We ran r²SCAN on monoclinic LaCoRhGa2 (space group P21/m) and found that its ωp is 2.40 eV, its root-mean-square Fermi velocity is 2.62 ×10⁵ m/s, its ρ0 × λ is 24.6 ×10⁻¹⁶ Ω m², its lowest free-carrier plasma energy is 1.85 eV, its ωp,max is 2.78 eV and its product of resistivity and electron mean free path along the most favourable axis is 17.6 ×10⁻¹⁶ Ω m².
When cubic PdPtCuZn (space group F-43m) is calculated with r²SCAN, the average volume per atom is 13.6 Å³/atom.
When tetragonal YAgAs2 (space group I4/mmm) is calculated with r²SCAN, the barycentre of the filled part of the As 4p band referenced to the Fermi energy is -2.72 eV.
When tetragonal La2Pd4Ge3Sb (space group P-4m2) is calculated with r²SCAN, the (ρλ)_max (worst transport axis) is 26.3 ×10⁻¹⁶ Ω m².
When monoclinic C8H12Cl2N6O4 (space group C2/c) is calculated with r2SCAN+rVV10, the conduction-band effective mass along b is 4.9 m₀.
When sillenite-type Bi12SiO20 is calculated with r²SCAN, the occupation n_2p per O atom is 5.0 and the centre of gravity of the occupied O 2p states with respect to the top of the valence band is -2.42 eV.
We ran r2SCAN+rVV10 on tetragonal GdYO2Br2 (space group P4mm) and found that its mean local plus induced spin moment per Gd atom is 7 μB.
When Hf3Zr4Fe2 (space group P-1) is calculated with r²SCAN, the ωp is 1.83 eV, the root-mean-square Fermi velocity is 1.61 ×10⁵ m/s, the ρ0 × λ is 25.4 ×10⁻¹⁶ Ω m², the lowest free-carrier plasma energy is 1.65 eV, the ωp,max is 2.08 eV and the product of resistivity and electron mean free path along the most favourable axis is 20.4 ×10⁻¹⁶ Ω m².